DFT results

The (110) face of tetragonal Nb5Ta3 in P4/mmm (11.6 Å thick film) was studied in HSE06 (remark: doubtful: it includes the strain energy of another functional's geometry), where its E_surf equals 2.39 J/m2.

The (110) face of cubic CrGa2Ir in Fm-3m (4.3 Å thick film) was studied in r²SCAN (remark: doubtful: it includes the strain energy of another functional's geometry), where its E_surf equals 1.29 J/m2.

The (100) face of orthorhombic Au2Ba2Sn in Immm (7.1 Å thick film) was studied in HSEsol (remark: doubtful: it includes the strain energy of another functional's geometry), where its E_surf equals 0.65 J/m2.

The (010) face of orthorhombic InSb2Zr in Amm2 (5.9 Å thick film) was studied in SCAN+rVV10 (remark: doubtful: it includes the strain energy of another functional's geometry), where its E_surf equals 1.17 J/m2.

Within PET-OMat-S (machine-learned potential), the (100) face of monoclinic AlGaIn2Te4 in C2 (7.0 Å thick film) is found to have an E_surf of 0.24 J/m2.

Within HSE06, the (10-11) surface of BaBi2O6 in P-31m (11.1 Å film) is found to have an E_surf of 0.65 J/m2.

The (100) face of tetragonal AuIn8 in I4/mmm (9.8 Å thick film) was studied in HISS (remark: doubtful: it includes the strain energy of another functional's geometry), where its E_surf equals 0.36 J/m2.

The (100) face of tetragonal BiHfMg in P4/nmm (10.8 Å thick film) was studied in PET-OMat-S (machine-learned potential), where its E_surf equals 1.01 J/m2.

Within optB88-vdW, the (110) face of tetragonal AlTi2W in P4/mmm (9.1 Å thick film) (remark: doubtful: it includes the strain energy of another functional's geometry) is found to have an E_surf of 2.31 J/m2.

The (100) face of orthorhombic AlInO3 in Pnma (7.9 Å thick film) was studied in HSE06, where its E_surf equals 1.50 J/m2.

Within r²SCAN, the (10-10) face of trigonal Hf6In2N in P-3m1 (10.8 Å thick film) is found to have an E_surf of 1.60 J/m2.

Within SOGGA, the (100) face of tetragonal HfNb2Sn2Zr in I4mm (4.0 Å thick film) (remark: doubtful: it includes the strain energy of another functional's geometry) is found to have an E_surf of 2.16 J/m2.